Computed values

According to r2SCAN meta-GGA, CrVC (space group P3m1) has a mean Bader atomic volume of vanadium of 9.9 Å^3, a mean Bader atomic volume of chromium of 11.1 Å^3 and a mean Bader atomic volume of carbon of 9.7 Å^3.
According to r2SCAN+U, strontium nickel molybdate (Sr₂NiMoO₆) (space group Fm-3m) has a mean Bader atomic volume of strontium of 15.9 Å^3, a mean Bader atomic volume of nickel of 8.2 Å^3, a mean Bader atomic volume of molybdenum of 8.1 Å^3 and a mean Bader atomic volume of oxygen of 12.4 Å^3.
At the r2SCAN+rVV10 level, BiSrSe₂F (space group P4/nmm) shows a number of electrons in occupied 6s states per Bi atom of 1.9, an occupied Bi 6s band centre relative to the VBM of -10.35 eV, a number of electrons in occupied 6p states per Bi atom of 2.1, an occupied Bi 6p band centre relative to the VBM of -3.12 eV, a number of electrons in occupied 4p states per Se atom of 4.8 and an occupied Se 4p band centre relative to the VBM of -1.70 eV.
At the r2SCAN+rVV10 level, RuH₂Cl₆ (space group C2/c) shows a number of electrons in occupied 4d states per Ru atom of 6.3, an occupied Ru 4d band centre relative to the VBM of -3.38 eV, a number of electrons in occupied 1s states per H atom of 0.4, an occupied H 1s band centre relative to the VBM of -5.89 eV, a number of electrons in occupied 3p states per Cl atom of 5.3 and an occupied Cl 3p band centre relative to the VBM of -2.97 eV.
According to r2SCAN meta-GGA, SnCu₂La₅ (space group I4/mcm) has a La 5d contribution to N(E_F) in states per eV per La atom of 1.11, a La 4f contribution to N(E_F) in states per eV per La atom of 0.11, a Cu 3d contribution to N(E_F) in states per eV per Cu atom of 0.11, a Sn 5s contribution to N(E_F) in states per eV per Sn atom of 0.037 and a Sn 5p contribution to N(E_F) in states per eV per Sn atom of 0.28.
According to r2SCAN+rVV10, NpSe₂BrCl (space group P-1) has a number of electrons in occupied 6d states per Np atom of 2.2, a number of electrons in occupied 5f states per Np atom of 4.0, an occupied Np 5f band centre relative to the VBM of -0.61 eV, a number of electrons in occupied 4p states per Se atom of 4.1, an occupied Se 4p band centre relative to the VBM of -2.33 eV and a number of electrons in occupied 4p states per Br atom of 5.3.
At the r2SCAN meta-GGA level, Ni₄Co (space group R-3m) shows a 11 component of the elastic stiffness tensor in Voigt notation of 403 GPa, a 12 component of the elastic stiffness tensor in Voigt notation of 150 GPa, a 13 component of the elastic stiffness tensor in Voigt notation of 117 GPa, a 33 component of the elastic stiffness tensor in Voigt notation of 415 GPa, a 44 component of the elastic stiffness tensor in Voigt notation of 85.2 GPa and a 14 component of the elastic stiffness tensor in Voigt notation of -37.8 GPa.
At the r2SCAN+rVV10 level, the 121Sb Mössbauer spectrum of ordered LaSb₀.₅P₀.₅ (space group P4/mmm) shows a chemical isomer shift of antimony with respect to InSb of 0.95 mm/s, an e²qQ for Sb of 0.46 mm/s, an antimony electric field gradient (V_zz) of -1.04 ×10²¹ V/m² and a Sb-site field-gradient asymmetry parameter of 0.00.
At the r2SCAN+rVV10 level, Ba4PtN (space group C2/m) shows a 44 component of the elastic stiffness tensor in Voigt notation of 13.3 GPa, a 55 component of the elastic stiffness tensor in Voigt notation of 3.8 GPa, a 66 component of the elastic stiffness tensor in Voigt notation of 0.6 GPa, a 15 component of the elastic stiffness tensor in Voigt notation of 1.6 GPa, a 25 component of the elastic stiffness tensor in Voigt notation of -0.7 GPa and a 35 component of the elastic stiffness tensor in Voigt notation of -5.5 GPa.
At the r2SCAN+rVV10 level, UTeBr (space group Pmmn) shows an a-axis hole effective mass of 1.8 m_0.
According to r2SCAN meta-GGA, AlNi₉Mn₂ (space group P4/mmm) has an Al quadrupolar coupling constant C_Q (absolute value) of 0.280 MHz and a maximum aluminum nuclear quadrupole resonance (NQR) frequency of 0.084 MHz.
According to r2SCAN meta-GGA, cubic In₅AgS₈ has a mean Bader atomic volume of silver of 22.6 Å^3, a mean Bader atomic volume of indium of 16.2 Å^3 and a mean Bader atomic volume of sulfur of 27.3 Å^3.
At the r2SCAN meta-GGA level, Al₄Ga₃MgCa₂ (space group P-4m2) shows a number of electrons in occupied 4s states per Ga atom of 1.1, a DOS-weighted average of E − E_F over occupied Ga 4s states of -7.19 eV, a number of electrons in occupied 4p states per Ga atom of 2.7, a DOS-weighted average of E − E_F over occupied Ga 4p states of -3.26 eV, a number of electrons in occupied 3p states per Al atom of 2.4 and a DOS-weighted average of E − E_F over occupied Al 3p states of -3.35 eV.
At the r2SCAN+U level, dipotassium hexafluoromanganate (K₂MnF₆) (space group P6₃mc) shows a manganese electric field gradient (V_zz) of 0.22 ×10²¹ V/m², a Mn-site field-gradient asymmetry parameter of 0.00, a Mn quadrupolar coupling constant C_Q (absolute value) of 1.75 MHz and a maximum manganese nuclear quadrupole resonance (NQR) frequency of 0.524 MHz.
At the r2SCAN + SOC level, K₂HgBr₂O₁₂N₂ (space group Pnnm) shows a spin-splitting energy ΔE (VB) of 0.00 meV, a valence-band spin-splitting constant of 0.00 eV Å, a SOC-induced conduction-band spin splitting of 0.00 meV and a conduction-band spin-splitting coefficient α of 0.00 eV Å.
According to r2SCAN+rVV10, C₁₂H₁₅N₅O₅ (space group P-1) has a ΔE(VB1–VB2) of 0.04 eV.
According to r2SCAN meta-GGA, Pd₃RhLa₄ (space group Pmm2) has a g(E_F) of 0.64 per eV per atom.
At the r2SCAN meta-GGA level, Zn₃LaAs₃ (space group P6₃/mmc) shows a lanthanum electric field gradient (V_zz) of 3.26 ×10²¹ V/m², a La-site field-gradient asymmetry parameter of 0.00, a La quadrupolar coupling constant C_Q (absolute value) of 16.2 MHz and a maximum lanthanum nuclear quadrupole resonance (NQR) frequency of 3.48 MHz.
At the r2SCAN+U level, VSc₂CaO₆ (space group P1) shows an electron m* at 13° relative to the c axis of 8.2 m_0, a m_e* (13° from a*) of 12 m_0 and an electron effective mass at 19° from the normal to the ac plane of 28 m_0.
At the r2SCAN meta-GGA level, Sn₄AlNi₁₅ (space group P4/mmm) shows a ρλ product along the least favorable axis of 54.8 ×10⁻¹⁶ Ω m² and a current spin polarization of 26 %.
At the r2SCAN + SOC level, Ag2HgSnS4 (space group I-42m) shows a spin-splitting energy ΔE (VB) of 1 meV, a valence-band spin-splitting constant of 0.15 eV Å, a SOC-induced conduction-band spin splitting of 0.00 meV and a conduction-band spin-splitting coefficient α of 0.17 eV Å.
According to r2SCAN meta-GGA, Ga₂SeS₂ (space group Cc) has a mean Bader atomic volume of gallium of 13.3 Å^3, a mean Bader atomic volume of selenium of 31.4 Å^3 and a mean Bader atomic volume of sulfur of 29.3 Å^3.
At the r2SCAN+rVV10 level, PbPaUS6 (space group P-31c) shows a mean Bader atomic volume of lead of 25.3 Å^3, a mean Bader atomic volume of protactinium of 18.8 Å^3, a mean Bader atomic volume of uranium of 18.4 Å^3 and a mean Bader atomic volume of sulfur of 30.6 Å^3.
According to r2SCAN meta-GGA, GaInAg (space group Pmmm) has a number of electrons in occupied 4d states per Ag atom of 9.7, a DOS-weighted average of E − E_F over occupied Ag 4d states of -5.49 eV, a number of electrons in occupied 5s states per In atom of 1.2, a DOS-weighted average of E − E_F over occupied In 5s states of -5.65 eV, a number of electrons in occupied 5p states per In atom of 2.1 and a DOS-weighted average of E − E_F over occupied In 5p states of -3.42 eV.
According to r2SCAN meta-GGA, In₂Co₃V (space group P4/mmm) has a mean imaginary part of the interband dielectric function from 800 to 2500 nm of 35.
According to r2SCAN+rVV10, Y₃SeBr₄Cl₃ (space group P3m1) has an yttrium electric field gradient (V_zz) of 2.39 ×10²¹ V/m², an Y-site field-gradient asymmetry parameter of 0.17, a selenium electric field gradient (V_zz) of 0.89 ×10²¹ V/m², a Se-site field-gradient asymmetry parameter of 0.00, a chlorine electric field gradient (V_zz) of -5.18 ×10²¹ V/m² and a Cl-site field-gradient asymmetry parameter of 0.51.
At the r2SCAN meta-GGA level, FrClO₄ (space group Pnma) shows a francium electric field gradient (V_zz) of -6.69 ×10²¹ V/m², a Fr-site field-gradient asymmetry parameter of 0.18, a chlorine electric field gradient (V_zz) of -0.27 ×10²¹ V/m², a Cl-site field-gradient asymmetry parameter of 0.90, a Cl quadrupolar coupling constant C_Q (absolute value) of 0.538 MHz and a maximum chlorine nuclear quadrupole resonance (NQR) frequency of 0.303 MHz.
According to r2SCAN meta-GGA, CuPt3O6 (space group Cmmm) has a heat of formation of -0.65 eV per atom.
According to r2SCAN+U shifted to the HSE06 gap, Cu2Mn3Ti(PO4)6 (space group P1) has a computed optical absorption onset relative to E_g of 0.15 eV, a direct absorption onset at α = 10 μm⁻¹ of 3.12 eV, a coefficient of direct absorption for 589 nm light of 0.00 per μm and an ideal solar conversion efficiency of a 0.5 micron thick PV cell without phonon-assisted absorption of 15.5 %.
At the r2SCAN meta-GGA level, InRuNi₂C (space group P4/mmm) shows a real dielectric function ε_1(633 nm) of 1.2 and an Im(ε) at 633 nm of 18.
At the r2SCAN+rVV10 level, C₁₂H₂₂N₁₀O₈ (space group P-1) shows a mean Bader atomic volume of carbon of 8.3 Å^3, a mean Bader atomic volume of hydrogen of 4.4 Å^3, a mean Bader atomic volume of oxygen of 16.7 Å^3 and a mean Bader atomic volume of nitrogen of 10.7 Å^3.
According to r2SCAN meta-GGA, In₂ZrMg (space group P4/mmm) has an interband ε_2 at 0.5 eV of 16, an interband ε_2 at 0.75 eV of 18, an interband ε_2 at 1 eV of 17, an interband ε_2 at 1.25 eV of 15, an interband ε_2 at 1.5 eV of 18 and an interband ε_2 at 2 eV of 23.